Computed values

Formula; System; Method; Remark; Result
α-cristobalite SiO2(101) with 4.9 single silanols per nm²; "reaction Y-O-H* + GaMe3 → Y-O-GaMe2* + CH4 (next cycle's ligand exchange; following O-H* + YCp3 → O-Y(C5H5)2* + CpH and then O-Y(C5H5)2* + H2O → O-Y(C5H5)(OH)* + CpH and then O-Y(C5H5)(OH)* + H2O → O-Y(OH)2* + CpH; the grafted Y is bonded to three O and one OH of the surface), 1.63 nm² cell"; transition-state theory on rev-vdW-DF2//r2SCAN+rVV10; "r2SCAN+rVV10 missed its lab check on barriers; a surface group had already gained or lost an atom, unlike in the equation; the starting fragment isn't quite the equation's"; log10 of the rate constant of crossing the barrier in s⁻¹ (from the adsorbed state, 400 °C) 4.5
(0001) surface of β-Si₃N₄ terminated by Cl (6.0 nm⁻²) and NH (6.0 nm⁻²); "etch step (*N)SiCl3 + HCl(g) + H2O(g) → *NH + H2O(g) + SiCl4(g) (HCl breaking the last Si-N back bond, with H2O as the proton's relay; once the site has reacted with 2 HCl), computational cell spanning 1.50 nm² in the surface plane"; transition-state theory on HSE06-D3(BJ)//r2SCAN+rVV10 with a ωB97M-V cluster correction; "r2SCAN+rVV10 missed its lab check on barriers; includes the strain of a crowded layer"; "log10 of the rate constant of crossing the barrier in s⁻¹ (from the adsorbed state, 25 °C) -16.9; log10 of the rate constant of crossing the barrier in s⁻¹ (from the adsorbed state, 250 °C) -5.1; log10 of the rate constant of crossing the barrier in s⁻¹ (from the adsorbed state, 600 °C) 1.1"